With HSE, we obtain for Si on C's site next to vanadium (V, which isn't a vacancy) on Si's site in 4H-SiC (P63mc) (4H polytype, charge 0, spin 1/2, on the quasi-cubic site of C and the quasi-cubic site of Si, about C1 symmetry, nucleus: Si with 4 C at 1.86 to 1.94 Å, 2.67 Å from the atom with the most spin) (remark: the isotropic part lacks core polarization) a ²⁹Si principal hyperfine coupling constant (smallest in magnitude) of -19.5 MHz, a ²⁹Si principal hyperfine coupling constant (intermediate in magnitude) of -20.5 MHz and a largest-magnitude principal value of the ²⁹Si hyperfine tensor of -22.7 MHz.